DFT results

HSE06 gives Y₂Ag₃Pt₃P₂ [Fmm2, orthorhombic] an enthalpy of formation of -0.7 eV atom⁻¹.
HSE06 gives Li₃InAl₂Se₆ [I4̄, tetragonal] an enthalpy of formation of -1.2 eV atom⁻¹.
r2SCAN gives ZnLaPt [P4/nmm] an enthalpy of formation of -0.9 eV atom⁻¹.
PBEsol gives Ti3PtZn2 [P-3m1] an enthalpy of formation of -0.4 eV atom⁻¹.
PBEsol predicts that HfMoSn [I4mm] has an enthalpy of formation of -0.2 eV atom⁻¹.
rev-vdW-DF2 predicts that WC-type ZrSe has an enthalpy of formation of -1.4 eV atom⁻¹.
HSE06 gives BaAl₃ [Pmmm, orthorhombic] (remark: doubtful: it includes the strain energy of another functional's geometry) an enthalpy of formation of -0.1 eV atom⁻¹.
PBEsol predicts that FeIr₂Mg₃ [P4/mmm, tetragonal] (remark: not the ground state) has an enthalpy of formation of 0.0 eV atom⁻¹.